Simulation summary

single titanium adatom on gold (111) subjected to 1.5% in-plane biaxial compression by transition-state theory on RPBE with r2SCAN+rVV10's prefactor (remark: not checked against measurements; the adatom is metastable, as it's lower once it enters or rearranges the surface; the prefactor is assumed, and may be tenfold off) => rate per path of exchange with a surface atom (25 °C) 1.8e+10 s⁻¹, rate per path of exchange with a surface atom (100 °C) 4.9e+10 s⁻¹
a single Co adatom on Ru(0001) with Mg in a quarter of its top layer by transition-state theory on RPBE with PBEsol's prefactor (remark: not checked against measurements; the added element's arrangement is assumed; the prefactor is assumed, and may be tenfold off) => rate per path of exchange with a surface atom (25 °C) 1e-15 s⁻¹, rate per path of exchange with a surface atom (100 °C) 3.8e-10 s⁻¹, rate per path of exchange with a surface atom (250 °C) 0.00086 s⁻¹, rate per path of exchange with a surface atom (400 °C) 2.9 s⁻¹
individual Ni atom on the (100) surface of Nb by transition-state theory on RPBE with r2SCAN+rVV10's prefactor (remark: the same calculation in r2SCAN+rVV10 missed its lab check on barriers; the prefactor is assumed, and may be tenfold off) => rate per path of exchange with a surface atom (25 °C) 8.7e-09 s⁻¹, rate per path of exchange with a surface atom (100 °C) 0.00011 s⁻¹, rate per path of exchange with a surface atom (250 °C) 5.2 s⁻¹, rate per path of exchange with a surface atom (400 °C) 2000 s⁻¹
individual Ti atom on the (100) surface of Rh by transition-state theory on r2SCAN+rVV10 (remark: this method missed its lab check on barriers; the program warned about an electronic state; the prefactor is assumed, and may be tenfold off) => rate per path of exchange with a surface atom (25 °C) 1.1e-09 s⁻¹, rate per path of exchange with a surface atom (100 °C) 2.2e-05 s⁻¹, rate per path of exchange with a surface atom (250 °C) 1.7 s⁻¹, rate per path of exchange with a surface atom (400 °C) 850 s⁻¹
individual Pt atom on the (110) surface of Ir by transition-state theory on PBEsol (remark: the same calculation in r2SCAN+rVV10 missed its lab check on barriers; the prefactor is assumed, and may be tenfold off) => rate per path of exchange with a surface atom (25 °C) 3.4e-10 s⁻¹, rate per path of exchange with a surface atom (100 °C) 7.6e-06 s⁻¹, rate per path of exchange with a surface atom (250 °C) 0.69 s⁻¹, rate per path of exchange with a surface atom (400 °C) 390 s⁻¹
individual Sb atom on the (100) surface of Fe by transition-state theory on r2SCAN+rVV10 with RPBE's prefactor (remark: this method missed its lab check on barriers; the prefactor is assumed, and may be tenfold off) => rate per path of exchange with a surface atom (25 °C) 3.2e-12 s⁻¹, rate per path of exchange with a surface atom (100 °C) 2.2e-07 s⁻¹, rate per path of exchange with a surface atom (250 °C) 0.069 s⁻¹, rate per path of exchange with a surface atom (400 °C) 78 s⁻¹
individual Ni atom on the (211) surface of Mo by transition-state theory on PBEsol with r2SCAN+rVV10's prefactor (remark: the same calculation in r2SCAN+rVV10 missed its lab check on barriers; the prefactor is assumed, and may be tenfold off) => rate per path of exchange with a surface atom (25 °C) 2.3e-14 s⁻¹, rate per path of exchange with a surface atom (100 °C) 4.2e-09 s⁻¹, rate per path of exchange with a surface atom (250 °C) 0.0041 s⁻¹, rate per path of exchange with a surface atom (400 °C) 8.7 s⁻¹
isolated tantalum adatom on the (111) surface of aluminum subjected to 1.5% tensile biaxial strain by transition-state theory on RPBE with r2SCAN+rVV10's prefactor (remark: not checked against measurements; the adatom is metastable, as it's lower once it enters or rearranges the surface; the prefactor is assumed, and may be tenfold off) => rate per path of exchange with a surface atom (25 °C) 5.2e+10 s⁻¹